Calculated properties

r²SCAN gives Ag solute atom at the Σ3 (112) symmetric tilt grain boundary about [1-10] in fcc Cu (one solute atom per 0.63 nm²) (remark: not checked against measurements) a surface segregation energy from a substitutional site in bulk Cu, solute left at its as-cleaved site (negative if bound) of -0.44 eV.